{"formula": "SnIrTe", "sg": "P21", "xc": "r²SCAN+SOC", "valence-band spin splitting [meV]": 240, "conduction-electron spin splitting [meV]": 220, "conduction band spin splitting parameter αc [eV Å]": 1.1}